Simulation summary

According to r2SCAN+D3(BJ), Ga3PAs2 (space group Imm2) has a mean atomic volume of 22 Å³ per atom.
According to r²SCAN, hexagonal Ru5Pt (space group P-6m2, #187) (ε_biax = -0.75% in the (0001) plane) has a mean atomic volume of 14 Å³ per atom.
At the MACE-MPA-0 (machine-learned potential) level, monoclinic ordered Cd0.75Zn0.25S (space group Cm, #8) (uniaxial strain ∥ [100]: -1.2%) shows a mean atomic volume of 25 Å³ per atom.
According to LDA, CoNi3Si8 (space group C2/m) has a mean atomic volume of 13 Å³ per atom.